According to r²SCAN+rVV10, triclinic C$_{22}$H$_{24}$O$_2$ (P$\bar{1}$, triclinic) has a n(C 2p) per atom summed over filled states of 2.9, a carbon 2p band centre (filled states only, valence band top at zero) of -4.24 eV, a n(H 1s) per atom summed over filled states of 0.8, a hydrogen 1s band centre (filled states only, valence band top at zero) of -5.04 eV, a n(O 2p) per atom summed over filled states of 4.6 and an oxygen 2p band centre (filled states only, valence band top at zero) of -2.80 eV.

At the r²SCAN+rVV10 level, triclinic C$_{16}$H$_{12}$Br$_2$N$_4$O$_2$ (P$\bar{1}$, triclinic) shows a n(N 2p) per atom summed over filled states of 3.4, a nitrogen 2p band centre (filled states only, valence band top at zero) of -4.94 eV, a n(Br 4p) per atom summed over filled states of 5.0 and a bromine 4p band centre (filled states only, valence band top at zero) of -2.78 eV.

At the DFT (r2SCAN) level, orthorhombic AlIr$_2$LaCa (Imm2, orthorhombic) shows a n(La 5d) per atom summed over filled states of 2.3, a centre of gravity of the occupied La 5d states with respect to the Fermi energy of -2.60 eV, a n(La 4f) per atom summed over filled states of 0.2, a centre of gravity of the occupied La 4f states with respect to the Fermi energy of -1.90 eV, a n(Ir 5d) per atom summed over filled states of 8.3 and a centre of gravity of the occupied Ir 5d states with respect to the Fermi energy of -2.40 eV.

At the DFT (r2SCAN) level, monoclinic LaP$_5$O$_{14}$ (P2$_1$/c, monoclinic) shows a n(O 2p) per atom summed over filled states of 4.9 and an oxygen 2p band centre (filled states only, valence band top at zero) of -2.93 eV.

According to DFT (r2SCAN), triclinic ZrMg$_4$N$_4$ (P$\bar{1}$, triclinic) has a n(Zr 4d) per atom summed over filled states of 2.3, a zirconium 4d band centre (filled states only, valence band top at zero) of -2.47 eV, a n(N 2p) per atom summed over filled states of 4.7 and a nitrogen 2p band centre (filled states only, valence band top at zero) of -1.78 eV.

According to r²SCAN+rVV10, La6SiSe3S2 (C2/m) has a n(La 5d) per atom summed over filled states of 2.1, a n(La 4f) per atom summed over filled states of 0.2, a centre of gravity of the occupied La 4f states with respect to the Fermi energy of -2.28 eV, a n(Si 3p) per atom summed over filled states of 2.9, a centre of gravity of the occupied Si 3p states with respect to the Fermi energy of -1.49 eV and a n(Se 4p) per atom summed over filled states of 4.5.

At the DFT (r2SCAN) level, Hf3FeRu4 (P4/mmm) shows a n(Hf 5d) per atom summed over filled states of 2.9, a centre of gravity of the occupied Hf 5d states with respect to the Fermi energy of -2.79 eV, a n(Fe 3d) per atom summed over filled states of 6.4, a centre of gravity of the occupied Fe 3d states with respect to the Fermi energy of -3.68 eV, a n(Ru 4d) per atom summed over filled states of 7.4 and a centre of gravity of the occupied Ru 4d states with respect to the Fermi energy of -2.48 eV.

According to r²SCAN+rVV10, rhombohedral InBa$_2$KI$_6$ (R3, rhombohedral) has a n(In 5p) per atom summed over filled states of 1.0, a n(I 5p) per atom summed over filled states of 5.7 and an iodine 5p band centre (filled states only, valence band top at zero) of -1.72 eV.